tetragonal HfNiBC (space group #129) by r²SCAN -> shear modulus of elasticity 123 GPa, Young's modulus E 314 GPa, lateral contraction ratio ν 0.28, density ρ 10.4 g cm⁻³, bulk modulus 237 GPa, Ranganathan–Ostoja-Starzewski anisotropy index 0.43
monoclinic YBi2InO6 (space group #14) by r²SCAN -> shear modulus of elasticity 59.1 GPa, Young's modulus E 155 GPa, lateral contraction ratio ν 0.31, density ρ 8.29 g cm⁻³, bulk modulus 135 GPa, Ranganathan–Ostoja-Starzewski anisotropy index 0.13
monoclinic SnIrS3 (space group #11) by r²SCAN+rVV10 -> shear modulus of elasticity 26.3 GPa, Young's modulus E 67.2 GPa, lateral contraction ratio ν 0.28, density ρ 6.71 g cm⁻³, bulk modulus 41.5 GPa, Ranganathan–Ostoja-Starzewski anisotropy index 2.5
hexagonal Laves phase MgIr2 by r²SCAN -> shear modulus of elasticity 64.0 GPa, Young's modulus E 175 GPa, lateral contraction ratio ν 0.37, density ρ 14 g cm⁻³, bulk modulus 217 GPa, Ranganathan–Ostoja-Starzewski anisotropy index 1.2